Simulation summary

LDA run on Pb2SSe in R-3m finished: bulk modulus = 62 GPa
LDA run on rhombohedral CdGePAs in R3m, P = 2 GPa finished: density of states within about 0.2 eV of the Fermi level = 0.191 states/eV per atom, mean Fermi velocity = 4.248 10⁵ m/s
MACE-MPA-0 (machine-learned potential) run on hexagonal Mn2AlAs3 in P-6m2, P = 9 GPa finished: volume = 15.1 Å³ per atom
PBE run on monoclinic digallium tritelluride in Cc finished: volume = 32.8 Å³ per atom